We ran rev-vdW-DF2 on Cu(acac)2 adsorbed on Al-terminated θ-CuAl2(001) precovered with 1.6 acac per nm² (1.83 nm² cell, acac: acetylacetonate) (remark: the surface itself rearranges; the layer rearranges into a higher form than its reference, and a lower one may exist; it may split as it lands) and found that its longest Cu–O bond in the adsorbed species is 2.19 Å.